formula; space group; theory; splitting between the spin-up and spin-down conduction band minima [eV]; vertical energy gap from the conduction band edge to the next band up [eV]; minimum energy spacing between the highest and second-highest valence bands near the band edge [eV]; effective hole mass m_h* along the direction of smallest mass [m₀]; highest hole effective mass in any crystal direction [m₀]; depth of the highest opposite-spin valence state below the valence band maximum [eV]
SrCaNd2Ga2O8; P21, #4; DFT-r2SCAN; 0.00; 0.12; 0.00; 1.58; 21.25; 0.00
lead-tin yellow type I; P42/mbc, #135; a calculation of effective masses (r2SCAN on HSE06's structure, without spin-orbit coupling); 0.00; 0.29; 0.00; 1.71; 2.52; 0.00
Al2(CN2)3; R-3c, #167; a calculation of effective masses (r2SCAN on HSE06's structure, without spin-orbit coupling); 0.00; 1.36; 0.00; 1.46; 3.26; 0.00
rock-salt strontia; Fm-3m, #225; a calculation of effective masses (r2SCAN on HSE06's structure, without spin-orbit coupling); 0.00; 4.72; 0.00; 1.40; 1.40; 0.00
SnGeSiO6; P42nm, #102; a calculation of effective masses (r2SCAN on HSE06's structure, without spin-orbit coupling); 0.00; 2.37; 0.41; 1.32; 1.98; 0.00
LiSi2N3; Cmc21; a calculation of effective masses (r2SCAN on HSE06's structure, without spin-orbit coupling); 0.00; 0.13; 0.00; 0.97; 5.35; 0.00
tetrarooseveltite (bismuth(III) arsenate); -; a calculation of effective masses (r2SCAN on HSE06's structure, without spin-orbit coupling); 0.00; 1.45; 0.25; 1.17; 1.51; 0.00
LiZn2BS4; Pmc21, #26; a calculation of effective masses (r2SCAN on HSE06's structure, without spin-orbit coupling); 0.00; 0.04; 0.00; 0.69; 1.96; 0.00
wurtzite-derived BeCN2; -; a calculation of effective masses (r2SCAN on HSE06's structure, without spin-orbit coupling); 0.00; 1.18; 0.21; 0.39; 1.69; 0.00
orthorhombic BeSiN2; Pna21; a calculation of effective masses (r2SCAN on HSE06's structure, without spin-orbit coupling); 0.00; 0.63; 0.00; 0.85; 2.70; 0.00
ZnGeN2; P3m1; a calculation of effective masses (r2SCAN on HSE06's structure, without spin-orbit coupling); 0.00; 3.84; 0.31; 0.56; 1.87; 0.00
GaAl3N4; P63mc, #186; DFT-r2SCAN; 0.00; 1.99; 0.00; 0.58; 3.20; 0.00
BeAl2SiN4; Pc, #7; a calculation of effective masses (r2SCAN on HSE06's structure, without spin-orbit coupling); 0.00; 0.58; 0.05; 0.46; 3.26; 0.00
SrNdGaO4; Cmcm, #63; DFT-r2SCAN; 0.00; 1.01; 0.00; 1.67; 5.06; 0.00